Crystal; Symmetry; Theory; CBM spin splitting (G0W0+SOC, HSE06 starting point) [eV]; SOC-corrected G₀W₀ bandgap (HSE06 starting point) [eV]; HSE06+G0W0+SOC energy of the lowest empty d level relative to the conduction band minimum [eV]
In3MoO6; P1; spin-polarised G₀W₀@HSE06 (with r2SCAN+U's spin-orbit coupling added); 0.00; 1.41; 2.88
GaV2O6; Cm; spin-polarised G₀W₀@HSE06 (with r2SCAN+U's spin-orbit coupling added); 0.03; 2.19; 0.00
NbV2O6; P1; spin-polarised G₀W₀@HSE06 (with PBEsol+U's spin-orbit coupling added); 0.00; 2.60; 0.00